First-principles data

* Hf1 O4 Si1 (I41/amd, tetragonal), +1% (001) biaxial strain: HSE06 hybrid DFT calculated band-gap energy 7.07 eV [expt.: unstrained Hf1 O4 Si1 (amorphous): band gap = 6.0 eV]
* Cd2 Mg3 S1 Te4 (R3m, rhombohedral): DFT (PBEsol) Debye temperature (elastic) 179.3 K
* Br6 In2 K1 Lu1 (R3, rhombohedral): r2SCAN+rVV10 (remark: doubtful: it relaxed to a cell whose proportions differ from the given one's by over 8%) calculated band-gap energy 3.53 eV
* GaNbO4 (F-43m): r2SCAN meta-GGA E_form -2.49 eV per atom
* Bi2 Ca2 Cs1 Rb1 (P4mm, tetragonal): WC (remark: doubtful) hole conductivity effective mass (directional harmonic mean) 2.412 m_e
* N6 Nb1 Ti2 Zr3 (P-3m1, trigonal): HSE06 hybrid DFT E_form -1.67 eV per atom
* Ga1 Na1 O4 Zn2 (I-42m, tetragonal), +2% (110) biaxial strain: HSE12 calculated lowest direct bandgap 3.793 eV
* Ta2RuAl (Immm), on the lattice of Mo2RuAl: r2SCAN meta-GGA density of electronic states g(E) within roughly 0.2 eV on either side of the Fermi level 0.581 states/eV per atom, Fermi-surface average of vF 4.417 10⁵ m/s, unscreened plasma energy averaged over polarisation directions 5.081 eV, ρ0λ averaged over transport directions 9.989 10⁻¹⁶ Ω m²
* ordered SiS0.5Se1.5 (Cm, monoclinic): vdW-DF2 effective mass of electrons 0.76 m_e
* RbTlGe2Cl6 (R3): HSE06 hybrid DFT Debye temperature (elastic) 75.40 K
* Ba2 Cl2 Mn1 O2 (I4/mmm, tetragonal): LDA+U (remark: not the ground state) net magnetization 0.71 μ_B/atom
* Cd5S2Se3 (R-3m): DFT-LDA E_form -0.50 eV per atom
* chalcopyrite CuAlTe2, at a pressure of 0.5 GPa: HSE06 hybrid DFT calculated band-gap energy 2.24 eV [expt.: CuAlTe2 (I-42d) at ambient pressure: band gap = 2.06 eV (approximate)]
* Fe5 Ge2 Mo1 (P-4m2, tetragonal): PET-OMat-S (machine-learned potential) bulk modulus B 138 GPa
* L12 MnNi3 (Pm-3m, cubic), -0.8% (001) biaxial strain: r2SCAN meta-GGA mass density 8.652 g/cc, mean nearest-neighbor separation 2.489 Å, d_min(Ni–first shell) 2.489 Å, maximum first-shell Ni–neighbour separation r_max 2.510 Å, (001) out-of-plane strain 0.880 %
* Ta3W2 (I4/mmm): r2SCAN+SOC (remark: doubtful: it includes the strain energy of another functional's geometry) E_form -0.07 eV per atom